formula; symmetry; functional; result
orthorhombic Ni2Fe3Co2; Imm2; DFT-PBEsol; "volumetric mass density 8.859 g/cm³; nearest-neighbor distance averaged over all atoms 2.447 angstrom; a-axis length 2.484 angstrom; length of lattice vector b 3.446 angstrom; c-axis length 17.64 angstrom; average distance from the Ni site to its 8 nearest neighbors 2.470 angstrom"
Sc6In2N; Fm-3m; PET-OMat-S (machine-learned potential); heat of formation -0.8 eV/atom